* reaction Ru(EtCp)(dmpd)* → Ru(dmpd)* + (EtCp)* on Ru(10-15) precovered with 5.9 O per nm², 1.69 nm² cell, dmpd: 2,4-dimethylpentadienyl: RPBE//rev-vdW-DF2 (remark: the barrier may be far too high, as the path may not begin at the reactant's lowest pose; the layer rearranges into a higher form than its reference, and a lower one may exist; the search may have missed a lower arrangement of the layer; the clean surface's value is doubtful) ΔETS relative to the clean surface (gas-phase reference for both) 3.00 eV
* reaction Ir(C2H4)2(acac)* → Ir(C2H4)(acac)* + C2H4* on Ir(211) precovered with 7.7 O per nm², 1.82 nm² cell, acac: acetylacetonate: optB88-vdW//rev-vdW-DF2 (remark: the same calculation in rev-vdW-DF2 missed its lab check on clean surfaces' barriers; DFT didn't follow the whole path; the clean surface's value is doubtful; it binds differently on the clean surface) ΔETS relative to the clean surface (gas-phase reference for both) 1.44 eV
* reaction Rh(EtCp)(cod)* → Rh(cod)* + (EtCp)* on Rh(211) precovered with 11.2 H per nm², 1.78 nm² cell, cod: 1,5-cyclooctadiene: rev-vdW-DF2 (remark: this method missed its lab check on clean surfaces' barriers; the clean surface was searched harder than the layer; it binds differently on the clean surface) ΔETS relative to the clean surface (gas-phase reference for both) 0.71 eV